Calculations on ZnWO4(010) [P21/c] (thickness t = 4.7 Å) with WC yield an EA of 4.04 eV. With HSE, we obtain for Sb-site In in Pt6CuSb [Fm-3m] (1 of 4 replaced) a density of electronic states g(E) within roughly 0.4 eV on either side of the Fermi level of 0.530 states/eV per atom.